Calculated properties

Crystal  Symmetry  Method  E_f [eV atom⁻¹]
In₂Rh₂NbTaLi₂  I-42d  HSEsol  -0.52
Fe₃Ge₂O₈  Cmce  r2SCAN+U  -1.74